Simulation summary

When scheelite HfGeO₄ (0 0 1) (film thickness 7.9 Å) is calculated with GGA-PBE, the calculated energy band gap is 3.4 eV.
We ran WC on orthorhombic Cr1 O4 Ta1 (1 0 0) (Pmn2₁, no. 31) (film thickness 7.6 Å) and found that its largest atomic spin magnetic moment is 2.881 μ_B.
We ran r²SCAN on neutral interstitial Zr in tetragonal ZrO₂ (24-atom supercell) and found that its maximum host-atom displacement is 0.191 Å.
When hexagonal B1 C1 Mg1 (112̄0) (P6̄m2, no. 187) (film thickness 5.7 Å) is calculated with PW91 (remark: doubtful: it includes the strain energy of another functional's geometry), the γ_surf is 1.5 J m⁻².
We ran GGA-PBEsol on neutral interstitial Hf in tetragonal Hf3 O8 Zr1 (I4̄2m, no. 121) (24-atom simulation cell, with respect to the elemental phases) (remark: doubtful) and found that its energy of formation is 3.1 eV.
We ran r²SCAN on a (001)-oriented film of Cu1 Ni1 (approximately 8 Å thick, {311} in cubic notation) and found that its density of states within about 0.2 eV of the Fermi energy is 1.157 states/eV per atom.
We ran HSE on orthorhombic In3 P2 Sb1 (1 0 0) (Imm2, no. 44) (film thickness 8.6 Å) and found that its valence band maximum below the vacuum level is 5.4 eV.
We ran LDA on monoclinic S1 Se2 (C2, no. 5) and found that its V/N is 22 Å³ per atom.